Simulation summary

formula & space group & case & method & remark & result \\
\hline
substitutional phosphorus on the selenium sublattice of a suspended 2H-WSe$_{2}$ monolayer at 2% compressive biaxial strain & - & - & HSE & - & q at E$_{F}$ = E$_{VBM}$ + E$_{g}$/2 -1 e; upper end of the range of stable charges 0.00 e; lower end of the range of stable charges -1 e \\
H_ad on free-standing ML WSi$_{2}$N$_{4}$ & - & - & HSE & - & q at E$_{F}$ = E$_{VBM}$ + E$_{g}$/2 -1 e; upper end of the range of stable charges 1 e; lower end of the range of stable charges -1 e \\
isolated cesium adatom on an unsupported 2H-MoS$_{2}$ monolayer & - & - & HSE & a further charge may be stable & q at E$_{F}$ = E$_{VBM}$ + E$_{g}$/2 1 e; upper end of the range of stable charges 1 e; lower end of the range of stable charges 0.00 e \\
W substitutional at the Te site of freestanding single-layer 2H-MoTe$_{2}$ & - & - & dielectric-dependent range-separated hybrid r²SCAN & - & q at E$_{F}$ = E$_{VBM}$ + E$_{g}$/2 0.00 e; upper end of the range of stable charges 1 e; lower end of the range of stable charges -1 e \\
Sc on S's site in free-standing monolayer 2H-WS2 & - & - & rev-vdW-DF2 & - & q at E$_{F}$ = E$_{VBM}$ + E$_{g}$/2 0.00 e \\
substitutional vanadium at the Sn site in free-standing monolayer 1T-SnS$_{2}$ & - & - & HSE & - & q at E$_{F}$ = E$_{VBM}$ + E$_{g}$/2 -1 e; upper end of the range of stable charges 1 e; lower end of the range of stable charges -1 e \\
tetragonal O$_{3}$PbTi & P4mm, tetragonal & P substitutional on O, 2c site, 2 titanium neighbours, average distance 1.97 Å, chemical potentials fixed at the pure-element values & rev-vdW-DF2 with HSE06 band edges & an unsure finite-size correction; not checked against measurements & lowest-formation-energy charge state at midgap 5 e \\
Pb substitutional at the Se site of freestanding single-layer 2H-MoSe$_{2}$ & - & - & rev-vdW-DF2 & - & q at E$_{F}$ = E$_{VBM}$ + E$_{g}$/2 0.00 e \\
Al$_{7}$BN$_{8}$ & Cm, monoclinic & C interstitial, atomically ordered alloy, each species in equilibrium with its pure elemental phase & r²SCAN with HSE06 band edges & a lower state may be missing; not checked against measurements & lowest-formation-energy charge state at midgap 1 e \\
substitutional point defect Mo_N in an unsupported h-BN monolayer & - & - & dielectric-dependent range-separated hybrid r²SCAN & - & q at E$_{F}$ = E$_{VBM}$ + E$_{g}$/2 0.00 e; upper end of the range of stable charges 1 e; lower end of the range of stable charges -1 e \\
an adatom of K on free-standing monolayer 1T-HfSe2 & - & - & dielectric-dependent range-separated hybrid r²SCAN & - & q at E$_{F}$ = E$_{VBM}$ + E$_{g}$/2 1 e; upper end of the range of stable charges 1 e; lower end of the range of stable charges 0.00 e \\
beta-Si3N4 & P63/m & interstitial Mn, with the pure elements as reservoirs & r²SCAN with HSE06 band edges & a lower state may be missing; not checked against measurements & lowest-formation-energy charge state at midgap 1 e \\